Within derived from the Bethe-Salpeter equation (on r2SCAN's bands) and from G0W0 with the Bethe-Salpeter equation (from r2SCAN), C12H14BN (space group P1) is found to have an E(S₁) − 2E(T₁) of 0.27 eV and an E(T₁) of 1.08 eV.